mBJ predicts that Al2InO6Sc [Imm2, No. 44] has a me* of 0.60 m₀.